Computed values

With r²SCAN on HSE06 geometries, we obtain for Mn on the Si site in 4H-carborundum (space group P6₃mc) (4H polytype, charge -2, spin 5/2, on the hexagonal site of Si, about C3v symmetry, nucleus: C with 4 Si at 1.87 to 1.91 Å, 4.79 Å from the atom with the most spin, mean of 3 alike) (remark: in a test radical the isotropic part was over 25% off the all-electron value) an A_iso(¹³C) of 1.56 MHz and a ¹³C anisotropic hyperfine parameter b (A∥ = a + 2b) of 0.23 MHz. Calculations on Cl on C's site in C (space group Fd-3m) (charge 0, spin 3/2, about C2v symmetry, nucleus: C with 4 C at 1.52 to 1.55 Å, 4.58 Å from the atom with the most spin, mean of 2 alike) with r²SCAN on HSE06 geometries (remark: the ground state is unsure; in a test radical the isotropic part was over 25% off the all-electron value) yield an A_iso(¹³C) of 11.7 MHz and a ¹³C anisotropic hyperfine parameter b (A∥ = a + 2b) of 0.95 MHz.